Simulation summary

When CuPdNiSn (F4̄3m) (keeping the CuPdNiGa lattice) is calculated with PW91, the magnetic moment per atom is 0.00 Bohr magnetons per atom.

When Ni₉Al₃C (P4/mmm) is calculated with GGA-PBE, the magnetic moment per atom is 0.00 Bohr magnetons per atom.

We ran GGA-PBE on a sheet of LiVI4 (remark: not the ground state) and found that its magnetic moment per atom is 0.00 Bohr magnetons per atom.

When a sheet of FeTe is calculated with HSEsol, the magnetic moment per atom is 1.40 Bohr magnetons per atom.

We ran GGA-PBE on HfTi2TaO8 (Cmmm) and found that its magnetic moment per atom is 0.08 Bohr magnetons per atom.

We ran LDA on V₂Si₃C₃Sn₂ (P3m1) and found that its magnetic moment per atom is 0.38 Bohr magnetons per atom.

When Fe₃SSe₂ (P6̄m2) (uniaxial strain ∥ [11̄00]: -0.8%) is calculated with GGA-PBE, the magnetic moment per atom is 1.11 Bohr magnetons per atom.

When La₂TiFeO₆ (R3̄) (+2% biaxial strain parallel to (0001)) is calculated with GGA-PBEsol, the magnetic moment per atom is 0.40 Bohr magnetons per atom.